Computed values

Within r2SCAN+rVV10, C12H8O10P2W2 (P-1) is found to have a valence-band separation Ev1 − Ev2 of 0.08 eV.